DFT results

1. alpha-quartz SiO2, Tc-for-Si substitution, charge 0, spin 1/2, about C2 symmetry: PBEsol on HSE06 geometries (remark: the ground state is unsure) total oxygen spin population 0.27 electrons, total silicon spin population 0.03 electrons, total technetium spin population 0.71 electrons
2. ZrSiO4 [I41/amd], Y-for-Zr substitution, charge 0, spin 1/2, about C1 symmetry: HSE06 hybrid DFT (remark: the defect's images may have set the spin's place) total oxygen spin population 1.03 electrons, total silicon spin population -0.01 electrons, total yttrium spin population 0.00 electrons, total zirconium spin population -0.02 electrons